DFT results

Task: estimate the HSE06-D3(BJ)//r2SCAN+rVV10 result for the etch step (*N)Si(OH)3 + H2O(g) → *NH + Si(OH)4(g) (H2O breaking the last Si-N back bond, with a neighbouring group of the surface as the proton's relay; once the site has reacted with 2 H2O) on amorphous Si3N4 functionalized with NH2 (4.3/nm²) and NH (4.3/nm²) (initial coordination shell of the reacting Si: 3 O at 1.62, 1.64 and 1.64 Å plus 1 N at 1.75 Å, scissile bond 1.75 Å, supercell area 1.16 nm²) (remark: r2SCAN+rVV10 missed its lab check on barriers; its edge-sharing tetrahedra may be unusually reactive; one patch of a glass that a learned potential made; one site of one small amorphous model; the surface is metastable, as it has a lower form).
Answer: activation barrier (from the adsorbed state) 1.45 eV, transition-state energy (relative to the separated reactants) 0.88 eV, reverse barrier (from the adsorbed products) 1.73 eV and overall barrier (largest rise from any state to a later one, desorption included) 1.45 eV

Task: estimate the HSE06-D3(BJ)//r2SCAN+rVV10 with a ωB97M-V cluster correction result for the etch step (*Ge)3GeCl + Cl2(g) → (*Ge)2GeCl2 + *GeCl (Cl2 breaking the Ge-Ge back bond) on H/Ge(111) at a coverage of one H on every top-layer Ge atom (1.25 nm² surface cell) (remark: r2SCAN+rVV10 missed its lab check on barriers; a lower path may exist).
Answer: activation barrier (from the adsorbed state) 1.36 eV, transition-state energy (relative to the separated reactants) 1.14 eV and overall barrier (largest rise from any state to a later one) 1.36 eV

Task: estimate the r2SCAN on r2SCAN+rVV10 geometries result for the reaction Si-O + H2S → Si-SH + H-O of one molecule with one Si-O bond in amorphous silicon oxycarbide with 9% C and no H (modelled as Si42C10O64) (at the bond with the lowest transition state found) (remark: barely checked against measurements; the glass is a bond-switching model; probably about 0.2 eV too low, to judge by coupled cluster on molecules).
Answer: activation barrier (from the molecule's lowest state beside the bond) 0.96 eV

Q: What does ωB97M-V//r2SCAN+rVV10 give for the reaction Si2H6(g) → SiH3* + SiH3* (dissociative adsorption; SiH3 goes to the Ga atom and SiH3 to the As atom) at two bonded surface atoms (bare Ga and bare As) on GaAs(110) clean surface (1.35 nm² surface cell) (remark: r2SCAN+rVV10 missed its lab check on barriers)?
A: The activation barrier (from the adsorbed state) is 1.41 eV, the transition-state energy (relative to the separated reactants) is 0.90 eV, the reverse barrier is 2.05 eV and the overall barrier (largest rise from any state to a later one) is 1.41 eV.

Task: estimate the HSE06-D3(BJ)//r2SCAN+rVV10 result for the reaction O-In(NMe2)2* + H2O → O-In(NMe2)(OH)* + HNMe2 (co-reactant's ligand exchange; following O-H* + In(NMe2)3 → O-In(NMe2)2* + HNMe2; the grafted In is bonded to one O and two OH of the surface) on β-Ga2O3(010), hydroxylated, terminal OH 5.8 nm⁻², bridging OH 5.8 nm⁻² (1.37 nm² surface cell) (remark: r2SCAN+rVV10 missed its lab check on barriers; a barrierless path may exist; a higher saddle may lie on the way; the saddle covers only a later part of the step).
Answer: activation barrier (from the start of the path) 0.04 eV and transition-state energy (relative to the separated reactants) -1.01 eV

Q: What does RPBE//r2SCAN+rVV10 give for the reaction SiH2Cl* → SiH2* + Cl* (decomposition of an adsorbed fragment; the group's Cl moves to a surface Si atom that is three or more bonds from its site, and its Si atom bonds to a surface Si atom that is two bonds from its site) at the two atoms of one dimer (Si-SiH2Cl and Si-Cl) on otherwise clean silicon(001)-2×1, strained by +3.0% in-plane (2.51 nm² surface cell) (remark: r2SCAN+rVV10 missed its lab check on barriers; a bare dimer is flat rather than buckled in some state; on this stretched face a flat dimer may be lower; the path was followed in a higher electronic state; the reference surface relaxed to a lower form)?
A: The activation barrier is 0.87 eV.

Q: What does rev-vdW-DF2//r2SCAN+rVV10 give for the reaction Y-O-H* + ZrCl4 → Y-O-ZrCl3* + HCl (next cycle's ligand exchange; following O-H* + YCp3 → O-Y(C5H5)2* + CpH and then O-Y(C5H5)2* + H2O → O-Y(C5H5)(OH)* + CpH and then O-Y(C5H5)(OH)* + H2O → O-Y(OH)2* + CpH; the grafted Y is bonded to three O and one OH of the surface) on (101) surface of α-cristobalite SiO2 with 4.9 Q³ silanols per nm² (1.63 nm² supercell) (remark: r2SCAN+rVV10 missed its lab check on barriers; a surface group had already gained or lost an atom, unlike in the equation; the starting fragment isn't quite the equation's)?
A: The activation barrier (from the adsorbed state) is 1.09 eV, the transition-state energy (relative to the separated reactants) is -1.18 eV, the reverse barrier (from the adsorbed products) is 0.05 eV and the overall barrier (largest rise from any state to a later one, desorption included) is 1.66 eV.

Task: estimate the r2SCAN+rVV10 result for the ligand transfer F* + Hacac → acac* + HF, which hands acac to a top Ga atom (originally bonded to 5 F) on amorphous-phase GaF3 (1.39 nm² surface cell) (remark: this method missed its lab check on barriers; a lower path may exist; one site of one small amorphous model).
Answer: activation barrier (from the adsorbed state) 0.86 eV, transition-state energy (relative to the separated reactants) -0.72 eV and reverse barrier (from an intermediate) 0.49 eV

Q: What does HSE06-D3(BJ)//r2SCAN+rVV10 give for the reaction O-H* + Ni(iPr-amd)2 → O-Ni(iPr-amd)* + HiPr-amd (first ligand exchange; iPr-amd = N,N'-diisopropylacetamidinato) on (0001)-oriented α-Al2O3 with a hydroxylated surface, 15.3 bridge-bonded OH per nm² (1.37 nm² surface cell) (remark: r2SCAN+rVV10 missed its lab check on barriers; a higher saddle may lie on the way; a spin crossing wasn't calculated; crowded by its periodic images)?
A: The activation barrier (from the adsorbed state) is 0.52 eV, the transition-state energy (relative to the separated reactants) is -0.91 eV and the reverse barrier (from the adsorbed products) is 0.60 eV.

Task: estimate the ωB97M-V//r2SCAN+rVV10 result for the ligand transfer F* + SiHCl(CH3)2 → H* + SiFCl(CH3)2, which hands H to a top Zr atom (originally bonded to 5 F and 3 O) on F-covered monoclinic ZrO2(-111), 18.0 F atoms/nm² (1.33 nm² surface cell) (remark: r2SCAN+rVV10 missed its lab check on barriers; the starting site has a lower form; the surface is metastable, as it has a lower form).
Answer: activation barrier (from the adsorbed state) 1.14 eV, transition-state energy (relative to the separated reactants) 0.48 eV and reverse barrier (from the adsorbed products) 0.39 eV

Task: estimate the rev-vdW-DF2//r2SCAN+rVV10 result for the reaction H2O(g) → OH* + H* (dissociative adsorption) at two atoms of one trimer (bare As and bare As) on clean (2×2)-reconstructed InAs(111)B surface (1.92 nm² surface cell) (remark: r2SCAN+rVV10 missed its lab check on barriers).
Answer: activation barrier (from the adsorbed state) 1.28 eV, transition-state energy (relative to the separated reactants) 1.06 eV, reverse barrier 0.60 eV and overall barrier (largest rise from any state to a later one) 1.28 eV

Q: What does RPBE//r2SCAN+rVV10 give for the etch step *CoCl + *Cl → CoCl2(g) (the Co is an adatom, and takes Cl from the terrace) on Co(0001) with 4.8 Cl per nm² on its terrace (0.84 nm² cell) (remark: not checked against measurements; a lower path may exist; the saddle may be that of another motion)?
A: The activation barrier is 0.22 eV and the reverse barrier (from the adsorbed products) is 0.13 eV.

Task: estimate the rev-vdW-DF2//r2SCAN+rVV10 result for the reaction MoCl5 → MoCl4* + Cl* (dissociative adsorption) on pristine Pd(111) surface (1.05 nm² surface cell) (remark: r2SCAN+rVV10 missed its lab check on barriers; its electronic state is in doubt).
Answer: activation barrier (from the adsorbed state) 0.10 eV, transition-state energy (relative to the separated reactants) -3.13 eV and reverse barrier 0.18 eV

Task: estimate the rev-vdW-DF2//r2SCAN+rVV10 result for the reaction O-H* + O-GaEt2* → (O)2GaEt* + C2H6 (later ligand exchange; following O-H* + GaEt3 → O-GaEt2* + C2H6; the grafted Ga is bonded to one O and one OH of the surface) on hydroxylated bixbyite In2O3(111) with 3.4 bridging OH/nm² (1.78 nm² surface cell) (remark: r2SCAN+rVV10 missed its lab check on barriers; a lower path may exist).
Answer: activation barrier 1.65 eV and reverse barrier (from the adsorbed products) 1.32 eV

Q: What does r2SCAN+rVV10 give for the etch step COF2(g) → CO (on 1 C) + 2 F (each on 1 Si) (COF2 breaking its C-F bond) on clean (11-20) surface of 4H-SiC (1.07 nm² surface cell) (remark: not checked against measurements; no saddle was found)?
A: The activation barrier (from the start of the path) is 0.00 eV.

Q: What does ωB97M-V//r2SCAN+rVV10 give for the etch step *SH + *SH → *S + H2S(g) (H2S forming from SH and a neighbouring SH; once the site has reacted with 2 HBr) on bare ZnS(110) of the F4̄3m zinc-blende polymorph (1.22 nm² surface cell) (remark: not checked against measurements; the initial surface may have a lower form)?
A: The activation barrier is 1.11 eV and the reverse barrier (from the adsorbed products) is 1.04 eV.

Task: estimate the r2SCAN+rVV10 result for the etch step HCl(g) → Cl (on 3 Au) + H (on 1 Au) (HCl breaking its H-Cl bond) on clean (111) surface of gold (1.16 nm² surface cell) (remark: not checked against measurements).
Answer: activation barrier (from the adsorbed state) 0.56 eV, transition-state energy (relative to the separated reactants) 0.30 eV, reverse barrier 0.39 eV and overall barrier (largest rise from any state to a later one) 0.56 eV

Task: estimate the ωB97M-V//r2SCAN+rVV10 result for the reaction GaCH3(g) + H* → GaH(CH3)* (insertion in a surface bond) at a surface N atom on H-covered (000-1) surface of AlN (θ(H) = 3/4, in-plane cell area 1.00 nm²) (remark: not checked against measurements).
Answer: activation barrier (from the adsorbed state) 1.36 eV, transition-state energy (relative to the separated reactants) 0.19 eV and reverse barrier 1.60 eV

Task: estimate the r2SCAN+rVV10 result for the reaction CH3(g) + H* → CH4(g) (abstraction by a radical) at a surface N adatom on InN(0001)-(2×2):H with N adatoms (1.30 nm² surface cell) (remark: this method missed its lab check on barriers; a higher saddle may lie on the way; an electron probably moves on adsorption; the barrier may be largely the molecule's release from another site; the surface has already gained unpaired spins).
Answer: activation barrier (from the adsorbed state) 1.15 eV

Q: What does rev-vdW-DF2//r2SCAN+rVV10 give for the ligand transfer O* + PF5 → O-PF4* + F*, which hands F to a top Zn atom (originally bonded to 3 O) on unmodified (10-10) surface of B4-type (wurtzite) ZnO (1.34 nm² surface cell) (remark: not checked against measurements)?
A: The activation barrier (from the adsorbed state) is 0.38 eV, the transition-state energy (relative to the separated reactants) is -1.21 eV and the reverse barrier is 0.35 eV.

Task: estimate the rev-vdW-DF2//r2SCAN+rVV10 result for the etch step *NiCl + *Cl → NiCl2(g) (the Ni is an adatom, and takes Cl from the terrace) on Ni(111) with 1.2 Cl/nm² on the terrace (0.83 nm² surface cell) (remark: not checked against measurements; a higher saddle may lie on the way).
Answer: activation barrier 0.15 eV and reverse barrier (from the adsorbed products) 0.30 eV

Task: estimate the rev-vdW-DF2//r2SCAN+rVV10 result for the etch step O3(g) → O (on 1 Ti) + O2 (on 2 Ti) (O3 breaking its O-O bond) on clean TiN(100) surface (1.16 nm² surface cell) (remark: not checked against measurements).
Answer: activation barrier (from the adsorbed state) 0.00 eV, transition-state energy (relative to the separated reactants) -4.35 eV and reverse barrier 2.77 eV

Task: estimate the rev-vdW-DF2//r2SCAN+rVV10 result for the etch step (*Si)Ge(OH)3 + H2O(g) + H2O(g) → *SiH + Ge(OH)4(g) + H2O(g) (H2O breaking the last Ge-Si back bond, with a second H2O as the proton's relay; once the site has reacted with 2 H2O) on Si0.5Ge0.5(100)(2×1) with two H per dimer (one on each atom) (initial coordination shell of the reacting Ge: 3 O at 1.78, 1.79 and 1.80 Å plus 1 Si at 2.40 Å, scissile bond 2.40 Å, supercell area 1.22 nm²) (remark: r2SCAN+rVV10 missed its lab check on barriers; one random arrangement of the alloy; the relay never takes the proton).
Answer: activation barrier (from the adsorbed state) 2.01 eV and transition-state energy (relative to the separated reactants) 1.06 eV

Q: What does rev-vdW-DF2//r2SCAN+rVV10 give for the etch step *Ga + *NH + HF(g) + HF(g) → *Ga-F + *NH-H + HF(g) (HF splitting its H-F bond over Ga and NH, with a second HF as the proton's relay) on (10-10) surface of GaN with one NH2 bonded to each outermost gallium atom and one H to each outermost nitrogen atom (0.99 nm² surface cell) (remark: not checked against measurements; a higher saddle may lie on the way; other bonds change too; the products lie above the transition state; the saddle covers only a later part of the step; the saddle may be that of another motion)?
A: The activation barrier (from the start of the path) is 0.04 eV, the transition-state energy (relative to the separated reactants) is -1.95 eV and the overall barrier (largest rise from any state to a later one, desorption included) is 1.80 eV.

Q: What does r2SCAN+rVV10 give for the reaction O-H* + O-AlMe2* → (O)2AlMe* + CH4 (later ligand exchange; following O-H* + AlMe3 → O-AlMe2* + CH4; the grafted Al is bonded to one O and one OH of the surface) on hydroxylated m-HfO2(-111) slab carrying 2.3 terminal OH and 2.3 bridging OH groups per square nanometre (1.31 nm² supercell) (remark: this method missed its lab check on barriers)?
A: The activation barrier is 1.31 eV and the reverse barrier (from the adsorbed products) is 1.19 eV.